DFT results

When Se2SnZn (P3m1) is calculated with PET-MAD-S 1.6+D3(BJ) (machine-learned potential) (remark: without LO-TO splitting), the maximum zone-center phonon frequency (no LO-TO splitting) is 262 cm^-1.
When Ir7Sn (Fm-3m) is calculated with PBEsol, the formation energy per atom is 0.0 eV per atom.
We ran HISS on Ni3CuIn2 (P3m1) (on the lattice of Au3CuIn2) (remark: doubtful: a control may not isolate what it is meant to, or may not be quite as described) and found that its DOS within ~0.2 eV of EF is 0.298 states/eV per atom, its spin polarization near the Fermi level is -4.76 % and its largest atomic spin magnetic moment is 0.880 μ_B.
We ran PBEsol+SOC on Co4Cr3Fe (I4/mmm) (remark: doubtful) and found that its magnetization M is 0.2 Bohr magnetons per atom.